formula  symmetry  case  theory  remark  result
rearranged form of bare monoclinic HfO2(001), then modified (added HCl: 0.9 per nm²)  -  recoil ejection of OH from the surface, whole OH group kicked along the outward surface normal, 2 O–Hf bonds to the surface, group's O atom 0.94 Å below the topmost atom, 1.06 nm² cell, 0 K  r²SCAN  not checked against measurements  single-point removal energy of neutral OH with no geometry optimization 6.33 eV
amorphous gallium zinc oxide with an atomic Ga:Zn ratio of 1:1  -  H atom (of a hydroxyl; nearest O at 0.974 and 1.81 Å; its O has Zn at 1.96 Å (which has 4 O), Zn at 2.01 Å (4 O), Zn at 2.09 Å (4 O)) at an O vacancy holding two H (charge +2; as one H on metal and a hydroxyl; the missing O was bonded to 2 Ga and 1 Zn; nearest metals Ga at 1.8 Å, Zn at 2.2 Å, Ga at 2.9 Å, Zn at 3.1 Å and Ga at 3.2 Å)  LAK on r2SCAN geometries  such values missed their lab check, which had only other elements; a learned potential made the glass  ²H QCC (C_Q) 0.262 MHz; quadrupolar asymmetry parameter η_Q 0.05
a free-standing (01-11) film of 6 cation layers cut from hexagonal (P-3m1) La2O3  -  indexed on a 3.9 × 3.9 × 6.1 Å cell, 2×1 cell, with 1 × (O replaced by 2 Cl) on each face per 55 Å² cell  r2SCAN on r2SCAN+rVV10 geometries  not checked against measurements  surface energy (mean of both faces, relative to the crystal and free HCl and H2O at 0 K) -0.2 J/m2; energy relative to the bulk hexagonal (P-3m1) phase and free HCl and H2O at 0 K -50.2 meV per cation; E_sub per substitution of 2 Cl for one O on the pristine slab, using HCl and producing H2O (negative when energetically favoured) -3.169 eV; absolute value of the vacuum-level discontinuity across the film 0.00 eV
4H-CSi  -  Be_Si-O_i pair, ground-state structure at each charge state q  HSE  its two charges lie on unlike sites or axes; a charge isn't stable at this strain; not checked against measurements  ε(0/-1) − E_VBM at -2% biaxial (001) strain 1.583 eV
bare (10-10) surface of AlN  -  ordered monolayer of the alcohol C18H38O (R-OH → RO* + H*, R = octadecyl, H* on a surface anion), 4.32 × 10¹⁴ molecules/cm², 2 per cell  rev-vdW-DF2  this kind of calculation missed its lab check; such tilts were far too large  average cant angle of the tails, measured from the surface normal 43 deg
α-cristobalite SiO2(101) surface with 4.9 single silanol groups per nm²  -  band of the Si-O stretch of O bonded to La and Si (the lower in wavenumber of 2 such; one mode per cell) at the reacting site after the step La-O-H* + Hf(NMe2)4 → La-O-Hf(NMe2)3* + HNMe2 (earlier: LaCp3 binds at O-H and loses Cp as CpH, then H2O replaces the grafted group's Cp with OH, releasing CpH (twice)), cell covering 1.6 square nanometres  r2SCAN+rVV10  not checked against measurements; other bonds also changed, which the equation doesn't show; the product may have lower forms  I_IR per cell (E ⊥ surface) 13 km/mol
the reaction HI* → H* + I* on Mo(110) precovered with 2.9 (CH3)3CN per nm²  -  1.75 nm² cell  r2SCAN+rVV10//rev-vdW-DF2  the same calculation in rev-vdW-DF2 missed its lab check on clean surfaces' barriers; the saddle is mainly another motion than the bond's breaking  E_a from the adsorbed reactant 0.12 eV; reverse activation barrier from the separately adsorbed products 2.99 eV
Al at the Ru(0001)/TiN(001) coincidence interface  -  interfacial solute density of one atom per 1.01 nm², 16:11 surface cells in coincidence at 4.3°, TiN side strained by 3.1% and -0.2%  r²SCAN  this method missed its lab check; an idealized interface, with no sites tried inside the TiN  Rice-Wang change in work of separation per solute atom, solute on the Ru fracture surface (negative if embrittling) -0.46 eV; change in ideal work of separation per area, solute remaining on the Ru surface -0.07 J/m2
amorphous In-Zn oxide (In:Zn = 1:5)  -  Zn atom (neighbours O at 1.91, 1.93 and 1.98 Å; H at 1.80 Å; nearest metal Zn at 2.75 Å; 1.8 Å from the defect) at an O vacancy holding two H (charge +2; as one H on metal and a hydroxyl; the missing O was bonded to 4 Zn; nearest metals Zn at 1.7 Å, Zn at 2.0 Å, Zn at 2.2 Å, Zn at 2.6 Å and In at 3.1 Å)  r²SCAN  such values missed their lab check; a learned potential made the glass; includes a lasting rearrangement of the glass  ⁶⁷Zn NMR quadrupolar coupling parameter C_Q 22.6 MHz; quadrupolar asymmetry parameter η_Q 0.17
reaction Ru(acac)2(CO)2* → Ru(acac)2(CO)* + CO* on Al-terminated RuAl(100) precovered with 11.2 H per nm²  -  1.61 nm² cell, acac: acetylacetonate  optB88-vdW//rev-vdW-DF2  the same calculation in rev-vdW-DF2 missed its lab check on clean surfaces' barriers; any barrier to entering the layer is left out  E_a,app (from the gas-phase reactant) -4.45 eV
diamond-cubic Ge  Fd-3m  interstitial Ti, at the measured lattice, charge +1, spin 3/2, about Td symmetry, nucleus: Ge with 4 Ge at 2.45 Å, 6.33 Å from the atom with the most spin, mean of 24 alike  PBEsol on HSE06 geometries  -  N↑ − N↓ in the atom's Voronoi cell 0.006 electrons
alpha-Al2O3  R-3c  Ca on Al's site next to La on Al's site, charge 0, spin 1/2, about C1 symmetry, nucleus: O with 4 Al at 1.84 to 1.98 Å, 2.74 Å from the atom with the most spin  r2SCAN on HSE06 geometries  in a test radical the isotropic part was over 25% off the all-electron value  a_iso(¹⁷O) -4.54 MHz; ¹⁷O dipolar hyperfine coupling T (A∥ = a_iso + 2T) -4.18 MHz